First-principles data

PBEsol predicts that Ba2CoAuN2 (Pmmm) has a formation energy of -0.44 eV per atom.
PBEsol gives Ba3Zn6Al3SiGe2 (C2, monoclinic) a formation energy of -0.34 eV per atom.